Computed values

Task: estimate the r2SCAN on r2SCAN+rVV10 geometries result for intact adsorbed GaEt3 on hydroxylated monoclinic HfO2(-111), with 2.3 terminal OH and 2.3 bridging OH per nm² (coverage 0.76 per nm²).
Answer: change in the vacuum energy level from the adsorbate-free to the adsorbate-covered surface 0.13 eV

Q: What does HSE06 (relaxed in HSE06) give for a water impurity in amorphous InGaZnO₄ (one extra H2O, in molecular form or as two OH groups) (at a site beside a void where it rests at charge 0 as two hydroxyls, with O bonded to Ga at 1.83 Å, Zn at 1.92 Å, and O bonded to Ga at 1.91 Å, In at 2.11 Å, Fermi level at the conduction band minimum, against water vapour) (remark: a learned potential made the glass; not checked against measurements, and a related check on crystals missed; without dispersion; one site in one model; includes a lasting rearrangement of the glass)?
A: The ΔEf (charge 0) is -1.31 eV.

Task: estimate the transition-state theory on HSE06-D3(BJ)//r2SCAN+rVV10 result for the reaction Ge-H* + SiH2Cl2 → Ge-Cl* + SiH3Cl on Ge(100)-(2×1), with one H on each dimer atom (1.28 nm² cell, gas at 10 Pa) (remark: not checked against measurements).
Answer: base-10 logarithm of the product desorption rate constant in s⁻¹ at 250 °C 12.8

Task: estimate the PBE0-D3(BJ)/SMD//B3LYP-D4 result for Si–O bond cleavage in Si(OSiH₃)F₂-OSiH₃ (a cluster model of SiO₂) by H₃PO₄ in aqueous solution (explicit solvation by 3 further H2O, 1 mol dm⁻³ etchant, by an associative mechanism) (remark: this method missed its lab check).
Answer: relative Gibbs energy of the pre-reactive complex (25 °C, separated reactants as zero) 26.0 kJ mol⁻¹, ΔG(INT1, adduct) at 25 °C relative to separated reactants 39.6 kJ mol⁻¹, ΔG of the second intermediate vs. separated reactants (adduct, 25 °C) 54.8 kJ mol⁻¹, free energy at 25 °C of the third activated complex (cleavage of the Si-O bond) with the separated reactants taken as zero 60.1 kJ mol⁻¹ and Gibbs free energy change from the separated reactants to the product complex at 25 °C 36.5 kJ mol⁻¹

Q: What does PBEsol give for a 6-atom Mo cluster on Mo(110) (lowest form found, unreacted with the surface) (remark: the same calculation in r2SCAN+rVV10 missed its lab check)?
A: The binding energy per atom relative to isolated adatoms (positive = bound) is 0.55 eV, the dissociation energy for loss of one atom as an isolated adatom is 1.01 eV, the formation energy per atom relative to the bulk metal is 0.65 eV, the per-atom atomization energy of the supported cluster, to free atoms and the bare surface is 6.47 eV, the fragmentation energy into adsorbed clusters of 4 and 2 atoms is 0.96 eV and the fragmentation energy into adsorbed clusters of 3 and 3 atoms is 1.39 eV.

Task: estimate the ωB97M-V//ωB97X-D3(BJ) result for the gas-phase dissociation TiCl4(NCMe)⁺ → TiCl4⁺ + MeCN (NCMe: acetonitrile) (remark: not checked against measurements).
Answer: dissociation energy at 0 K 2.18 eV

Q: What does r2SCAN+rVV10//rev-vdW-DF2 give for the reaction Ru(Me-amd)(CO)* → Ru(Me-amd)* + CO* on Al-terminated RuAl(100) (Me-amd: N,N'-dimethylacetamidinate) (remark: the same calculation in rev-vdW-DF2 missed its lab check)?
A: The activation energy (Ea) relative to the adsorbed reactant state is 2.41 eV.

Q: What does rev-vdW-DF2 give for the reaction AlI3* → AlI2* + I* on Al-terminated θ-CuAl2(001) precovered with 21.9 Cu per nm² (1.46 nm² cell) (remark: this method missed its lab check on clean surfaces' barriers; the layer has a lower arrangement that the search missed; the surface itself rearranges; the layer rearranges into a lower form than its reference; the layer is metastable; no saddle was found on the path; a reactant or product has no intact minimum; further bonds break past the saddle)?
A: The apparent barrier along the proposed path, referenced to the gas-phase reactant is -2.68 eV.

Task: estimate the rev-vdW-DF2 result for the surface dissociation step CH₃NHCH* + * → CH₃NHC* + H* on Al/Co-terminated CoAl(110) (remark: this method missed its lab check; the saddle is mainly another motion than the bond's breaking).
Answer: activation energy (Ea) relative to the adsorbed reactant state 0.31 eV

Task: estimate the r2SCAN + SOC + a Boltzmann size-effect model result for TiNiSi-type ScRuSi (single-crystalline, specularity parameter p = 0, average over crystal orientations) (remark: not checked against measurements; its bulk resistivity comes from a calculation that missed its lab check).
Answer: resistivity at 295 K for a film thickness of 5 nm 104 uOhm cm, resistivity at 295 K for a film thickness of 10 nm 95.3 uOhm cm, resistivity at 295 K for a film thickness of 20 nm 91.3 uOhm cm and resistivity at 295 K for a film thickness of 50 nm 89.0 uOhm cm

Task: estimate the LC-ωPBE-D3(BJ)/SMD//B3LYP-D4 result for aqueous Si-N scission with OH⁻ as the etching species (Si(NH₂)₃-N(CH₃)SiH₃ cluster for SiCN) (explicit solvation by 3 further H2O, 1 mol dm⁻³ etchant, by an associative mechanism) (remark: this method missed its lab check; in ωB97M-V/SMD it lies below a neighboring minimum, so is no barrier from that side).
Answer: TS3 free energy referenced to the free reactants (H transfer, 25 °C) 57.1 kJ mol⁻¹

Q: What does LDA give for polar orthorhombic Hf₀.₅Zr₀.₅O₂ (space group 29) with cation-site Y at 6.25% and compensating O vacancies on 1.56% of the O sublattice (fully relaxed, one Hf₁₅Zr₁₅Y₂O₆₃ SQS, uniform shift-across (SA) switching path through Pbcm, O passing through the cation planes) (remark: not checked against measurements)?
A: The polarization switching barrier is 146.3 meV per formula unit, the energy of the switched state referenced to the as-built state, dopants staying on the same sites is 3.1 meV per formula unit and the ½ΔP on switching, c-axis component is 66.4 μC/cm².